Computed values

r2SCAN predicts that a (1 1 3) slab of tetragonal ScNiGa5 (P4/mmm) (spin-unpolarized) has a work function of 4.2 eV.
PBEsol gives the (051) surface of WPt2 (Immm) a work function of 5.4 eV.
r2SCAN gives the (331) surface of NaAu2 (Fd-3m) a work function of 3.7 eV.
r2SCAN predicts that a (0 1 5) slab of MoPt2-type VPt2 has a work function of 4.9 eV.
r2SCAN gives a (1 0 0) slab of tetragonal Pd3PbSn5 (P4/nmm) a work function of 4.4 eV.
r2SCAN predicts that a (1 1 1) slab of tetragonal NbZnAl2 (P4/mmm) has a work function of 4.6 eV.
r2SCAN predicts that a (1 0 0) slab of cubic HfZrC (F-43m) has a work function of 3.6 eV.
r2SCAN predicts that a (0 0 1) slab of tetragonal W5Si6 (I4/mmm) has a work function of 4.3 eV.
r2SCAN gives a (1 7 1) slab of orthorhombic La4Ni3O10 (Cmce) a work function of 5.0 eV.
RPBE gives a (1 0 0) slab of orthorhombic ThPd5Cd2 (Pbam) a work function of 4.0 eV.
r2SCAN predicts that the (110) surface of Pt7Al (Fm-3m) has a work function of 5.2 eV.
r2SCAN gives the (20-1) surface of Ir2Si (P2/m) a work function of 5.2 eV.
r2SCAN gives a (2 0 1) slab of cubic BaCuAl (P213) a work function of 2.9 eV.
r2SCAN+rVV10 predicts that a (11-20) slab of trigonal Ba2O (P-3m1) has a work function of 2.5 eV.
r2SCAN+rVV10 gives a (0 1 1) slab of orthorhombic PdSi a work function of 4.9 eV.
r2SCAN predicts that a (10-13) slab of trigonal Mn3CoAs4 (P-3m1) has a work function of 4.6 eV.